Simulation summary

According to PBEsol, N substituting for C (next to 6 Ta) in Ta4VC5 [I4/mmm] (1 in 25) has a substitution energy of -1.02 eV.
At the HSE06 level, the La_Ca defect (4-fold site) in Ca₄N₂Pd [Cmcm, no. 63] (1 out of 16) shows a substitution energy of -1.14 eV.